Simulation summary

PtFeTaTi (space group F-43m, no. 216), constrained to the TiTaFeCo lattice by PBEsol+DMFT -> calculated bandgap 0.00 eV
Al2Ga2As3Sb (space group R3m, no. 160) by GW (G0W0 from HSE06) -> calculated bandgap 1.24 eV
Hf2La2SiO9 (space group C2/m, no. 12) by DFT-HSE06 -> calculated bandgap 5.83 eV
ZnCd3S3Se (space group Amm2, no. 38) by DFT (LDA) -> calculated bandgap 0.59 eV
Cu4Ni3Fe (space group I4/mmm, no. 139), under 15 GPa by DFT-HSE06 -> calculated bandgap 0.00 eV
Na2Cs3Cl3IBr (space group I-4m2, no. 119) by DFT-HSE06 -> calculated bandgap 4.34 eV
AuAsSe (space group P21/m, no. 11), under 6 GPa by SCAN -> calculated bandgap 0.00 eV
Sn2Cu4Ba2SeS5Te2 (space group P1, no. 1) by DFT-HSE06 -> calculated bandgap 1.54 eV